formula & space group & functional & remark & heat of formation [eV/atom] \\
\hline
MgTa2O5 & Cmcm & DFT (LDA) & doubtful: it includes the strain energy of another functional's geometry & -2.81 \\
tetragonal HfTiMnPt & No. 99 & DFT-r2SCAN & - & -0.59 \\
MoNb2N3 & Cm & DFT-PBEsol & - & -1.07 \\
tetragonal Ta2NbGa2 & No. 127 & DFT-PBEsol & - & -0.33 \\
ScSbTi4O11 & Cm & DFT-PBEsol & - & -2.86 \\
cubic HfTaMo2 & No. 225 & SevenNet-0 (machine-learned potential) & - & -0.25 \\
BaPdNiAl & R3m & r2SCAN+rVV10 & - & -0.47 \\
monoclinic Sr4GeTeI2 & No. 10 & AM05 & - & -1.29 \\